Calculated properties

- adsorbate-free Cu(111), reaction BH3 → BH2* + H* (dissociative adsorption), 0.88 nm² surface cell: r²SCAN+rVV10 (remark: not checked against measurements) adsorption energy of the reactant before it reacts (negative values mean binding) -1.69 eV, overall reaction energy, from the separated reactants to the product -1.25 eV, energy of reaction from isolated reactants to product, at the best site identified -1.33 eV
- non-crystalline SiO2 with 4.1 F atoms per square nanometre, etch step (*O)SiF3 + Cl(g) → *O• + SiClF3(g) (Cl• breaking the last Si-O back bond, from the Si side; once the site has reacted with 2 HF), initial first coordination shell of one Si: F at 1.56, 1.57, 1.57 Å and O at 1.60 Å, in-plane cell area 1.45 nm²: HSE06-D3(BJ)//r²SCAN+rVV10 (remark: not checked against measurements; one patch of a glass that a learned potential made; one site of one small amorphous model; the surface is metastable, as it has a lower form; without the halogen atom's spin-orbit coupling) ΔE_ads before reaction (negative if bound) -0.19 eV, reaction energy from the separated reactants to the separated products 1.53 eV, reaction energy before product desorption, relative to the separated reactants 1.00 eV
- otherwise clean AlN(11-20), reaction H2(g) + Cl* → H* + HCl(g) (exchange with a surface group; the molecule's H atom bonds to the surface group's Cl atom, and the rest of the molecule stays on the surface) at a surface Al atom, a neighbouring N bears H, 1.07 nm² cell: rev-vdW-DF2//r²SCAN+rVV10 (remark: not checked against measurements) ΔE_ads of the pre-reaction complex (negative when bound) -0.26 eV, reaction energy from separated reactants to separated products 1.77 eV
- otherwise H-covered 3C-SiC(001)-2×1, reaction C2H2(g) → C2H2* (addition to dangling bonds; one C atom bonds to the bare site) at a bare Si atom, a neighbouring Si bears H, 1.52 nm² cell: RPBE//r²SCAN+rVV10 (remark: not checked against measurements) adsorption energy of the reactant before it reacts (negative values mean binding) 0.09 eV, overall reaction energy, from the separated reactants to the product -0.46 eV
- Si3N4(0001) (β phase) covered by NH2 at 6.0 per nm² and NH at 6.0 per nm², etch step (*N)2(*NH)SiF + HF(g) → (*N)(*NH)SiF2 + *NH (HF breaking the Si-N back bond (to *N)), 1.50 nm² surface cell: rev-vdW-DF2//r²SCAN+rVV10 (remark: not checked against measurements) ΔE_ads before reaction (negative if bound) -0.74 eV, reaction energy ΔEr from the isolated reactants to the product 0.23 eV, E_rxn at the lowest-energy site found, separated reactants → product -0.11 eV
- wurtzite ZnO(10-10) surface, hydroxylated to 3.0 terminal OH nm⁻² and 3.0 bridging OH nm⁻², with 3.0 H2O nm⁻², reaction O-H* + ZnEt2 → O-ZnEt* + C2H6 (first ligand exchange), 1.34 nm² surface cell: ωB97M-V//r²SCAN+rVV10 (remark: not checked against measurements) adsorption energy of the reactant before it reacts (negative values mean binding) -0.79 eV, reaction energy from separated reactants to separated products -1.57 eV, reaction energy ΔE, separated reactants → separated products, at the most favorable site found -1.77 eV, reaction energy ΔE, separated reactants → adsorbed products (before desorption) -1.87 eV, ΔE_des of the gaseous product 0.30 eV
- H/Si0.5Ge0.5(100)-(2×1) with 1 H on every dimer atom, reaction Si-H* + SiCl4 → Si-SiCl3* + HCl (ligand exchange on a hydrogen-ended surface), 1.22 nm² surface cell: ωB97M-V//r²SCAN+rVV10 (remark: not checked against measurements; one random arrangement of the alloy) adsorption energy of the reactant before it reacts (negative values mean binding) -0.39 eV, reaction energy from separated reactants to separated products 0.40 eV, reaction energy ΔE, separated reactants → adsorbed products (before desorption) 0.23 eV, ΔE_des of the gaseous product 0.18 eV
- clean GaP(001)-2×4 with mixed dimers, reaction PH2C(CH3)3(g) → PHC(CH3)3* + H* (dissociative adsorption; PHC(CH3)3 goes to the Ga atom and H to the P atom) at the two atoms of one dimer (bare Ga and bare P), 2.36 nm² supercell: RPBE//r²SCAN+rVV10 (remark: not checked against measurements) ΔE_ads of the pre-reaction complex (negative when bound) -0.37 eV, ΔE from reactants at infinite separation to product -0.31 eV
- bare TiN(100), reaction SiH2(NHtBu)2 → SiH2(NHtBu)* + NHtBu* (dissociative adsorption), 1.16 nm² cell: RPBE//r²SCAN+rVV10 (remark: not checked against measurements; its electronic state is in doubt) adsorption energy of the reactant before it reacts (negative values mean binding) 0.13 eV, overall reaction energy, from the separated reactants to the product 1.16 eV, energy of reaction from isolated reactants to product, at the best site identified 1.08 eV
- otherwise clean GaN(10-10), reaction B(C2H5)3(g) + NH2* → NH(B(C2H5)2)* + C2H6(g) (exchange with a surface group; the two bonds swap partners) at a surface Ga atom, a neighbouring N bears H, 1.32 nm² cell: HSE06-D3(BJ)//r²SCAN+rVV10 (remark: not checked against measurements) adsorption energy of the reactant before it reacts (negative values mean binding) -1.88 eV, reaction energy from separated reactants to separated products -1.71 eV, reaction energy ΔE, separated reactants → adsorbed products (before desorption) -2.21 eV, ΔE_des of the gaseous product 0.50 eV
- (100) surface of LiF, ligand transfer F* + TiBr4 → Br* + TiFBr3, which hands Br to a top Li atom (originally bonded to 5 F), 1.18 nm² surface cell: RPBE//r²SCAN+rVV10 (remark: not checked against measurements) ΔE_ads before reaction (negative if bound) 0.52 eV, reaction energy from the separated reactants to the separated products 0.26 eV
- H:Si(100)-2×1 with both atoms of every dimer singly terminated, reaction Si-H* + SiH2(NHtBu)2 → Si-NHtBu* + SiH3(NHtBu) (ligand's swap with surface hydrogen), 1.18 nm² supercell: HSE06-D3(BJ)//r²SCAN+rVV10 with a ωB97M-V cluster correction (remark: not checked against measurements) ΔE_ads of the pre-reaction complex (negative when bound) -0.67 eV, reaction energy from separated reactants to separated products 0.03 eV, ΔE (separated reactants → adsorbed products, before desorption) -0.44 eV, energy required to desorb the gaseous product 0.47 eV